Within BEEF-vdW on rescaled rev-vdW-DF2 geometries, Mo in place of one Al atom 2.1 Å below the Al/Co-terminated CoAl(110) surface (remark: the same calculation in rev-vdW-DF2 missed its lab check on pure metals) is found to have a Mo_Al defect formation energy with chemical potentials from solid Mo and solid Al of 1.24 eV and a segregation energy ΔE_seg referenced to a like site 4.1 Å beneath the surface (negative values favour this site) of -0.56 eV.
Within RPBE on rescaled rev-vdW-DF2 geometries, one B dopant at a first-layer Cu lattice site of the Cu(111) slab (remark: the same calculation in rev-vdW-DF2 missed its lab check on pure metals) is found to have a B-on-Cu defect formation energy E_f (chemical potentials: gas-phase BH3 − 3/2 H2 for B, elemental solid for Cu) of 0.74 eV and a segregation energy ΔE_seg referenced to a like site 4.1 Å beneath the surface (negative values favour this site) of -0.32 eV.
the Si-terminated NbSi2(10-12) slab with Ta substituted at one Si site 0.4 Å below the surface was studied in r²SCAN+rVV10 on rescaled rev-vdW-DF2 geometries (remark: the same calculation in rev-vdW-DF2 missed its lab check on pure metals), where its Ta_Si defect formation energy with chemical potentials from solid Ta and solid Si equals 2.02 eV and its segregation energy ΔE_seg referenced to a like site 4.1 Å beneath the surface (negative values favour this site) equals 0.19 eV.
a single Ge-for-Mo substitution 5.0 Å under the terminating Si plane of tetragonal MoSi2(112) was studied in rev-vdW-DF2 (remark: this method missed its lab check on pure metals), where its Ge_Mo defect formation energy with chemical potentials from solid Ge and solid Mo equals 4.39 eV.
Within rev-vdW-DF2, Ni in place of one Rh atom 4.0 Å below the Rh(110) surface (remark: this method missed its lab check on pure metals) is found to have a ΔE_subst with ferromagnetic Ni(s) as source and Rh(s) as sink of 0.17 eV and a segregation energy ΔE_seg referenced to a like site 5.2 Å beneath the surface (negative values favour this site) of 0.01 eV.
Within RPBE on rescaled rev-vdW-DF2 geometries, Pd substituting for one Al atom in the top layer of Al/Sc-terminated Al3Sc(111) (remark: the same calculation in rev-vdW-DF2 missed its lab check on pure metals) is found to have a Pd_Al defect formation energy with chemical potentials from solid Pd and solid Al of -0.66 eV and a segregation energy ΔE_seg referenced to a like site 4.9 Å beneath the surface (negative values favour this site) of 0.25 eV.
Al-terminated Al3Ti(110) with one Al atom in the surface plane replaced by Ru was studied in rev-vdW-DF2 (remark: this method missed its lab check on pure metals), where its Ru_Al defect formation energy with chemical potentials from solid Ru and solid Al equals 0.77 eV and its segregation energy ΔE_seg referenced to a like site 5.4 Å beneath the surface (negative values favour this site) equals 0.42 eV.
Rh substituting for Ru in amorphous Ru80P20 (avg. over sites) was studied in PBEsol on r²SCAN geometries (remark: not checked against measurements; a learned potential made the glass), where its E_f of the substitutional defect relative to bulk Rh and bulk Ru equals -0.19 eV.
Ru on Ti's site in amorphous Ti47N33O20 (mean over sites) was studied in DFT-r2SCAN (remark: not checked against measurements; a learned potential made the glass), where its E_f of the substitutional defect relative to bulk Ru and bulk Ti equals 3.16 eV.
Within rev-vdW-DF2, one carbon atom incorporated on the silicon sublattice of NiSi at 0.3 Å below the Ni/Si-terminated (111) face (axes chosen so that b < a < c) (remark: this method missed its lab check on pure metals) is found to have a substitutional defect formation energy (μ_C from gaseous CH4 minus 2 H2, μ_Si from bulk solid Si) of 3.57 eV and a segregation energy ΔE_seg referenced to a like site 4.9 Å beneath the surface (negative values favour this site) of -0.65 eV.
substitutional Cl at a site 4.4 Å below the Ir(111) surface was studied in BEEF-vdW on rescaled rev-vdW-DF2 geometries (remark: the same calculation in rev-vdW-DF2 missed its lab check on pure metals), where its E_sub (Cl from HCl(g) − ½H2(g), Ir to Ir(s)) equals 5.07 eV.
Si-terminated Mo3Si(110) with one Mo atom 0.6 Å below the surface replaced by I (iodine relaxes away from the ideal site) was studied in BEEF-vdW on rescaled rev-vdW-DF2 geometries (remark: the same calculation in rev-vdW-DF2 missed its lab check on pure metals; metastable, as the impurity lies lower away from the site), where its E_sub (I from HI(g) − ½H2(g), Mo to Mo(s)) equals 1.08 eV and its segregation energy ΔE_seg referenced to a like site 4.1 Å beneath the surface (negative values favour this site) equals -4.22 eV.
Within r²SCAN+rVV10 on rescaled rev-vdW-DF2 geometries, Si-terminated NiSi2(111) with one Ni atom 3.8 Å below the surface replaced by Sn (remark: the same calculation in rev-vdW-DF2 missed its lab check on pure metals; metastable, as a structure with a displaced host atom lies over 1 eV lower) is found to have a substitution energy (Sn taken from solid α-Sn, Ni returned to ferromagnetic solid Ni) of 5.82 eV.
Within r²SCAN+rVV10 on rescaled rev-vdW-DF2 geometries, Ga substituting for one Si atom in the top layer of the Co/Si-terminated CoSi(100) surface (remark: the same calculation in rev-vdW-DF2 missed its lab check on pure metals; the slab may have a lower magnetic state; the clean slab may be magnetic) is found to have a Ga-on-Si defect formation energy E_f (chemical potentials: gas-phase GaH3 − 3/2 H2 for Ga, elemental solid for Si) of -1.15 eV.
Within rev-vdW-DF2, Sb in place of one Zr atom 4.3 Å below the Si-terminated ZrSi2(021) surface (axes c < a < b) (remark: this method missed its lab check on pure metals) is found to have a Sb-on-Zr defect formation energy E_f (chemical potentials: gas-phase SbH3 − 3/2 H2 for Sb, elemental solid for Zr) of 3.60 eV.
Within BEEF-vdW on rescaled rev-vdW-DF2 geometries, one magnesium atom incorporated on the aluminum sublattice of IrAl at 2.2 Å below the Al/Ir-terminated (110) face (remark: the same calculation in rev-vdW-DF2 missed its lab check on pure metals) is found to have a Mg_Al defect formation energy with chemical potentials from solid Mg and solid Al of 1.03 eV and a segregation energy ΔE_seg referenced to a like site 4.4 Å beneath the surface (negative values favour this site) of 0.26 eV.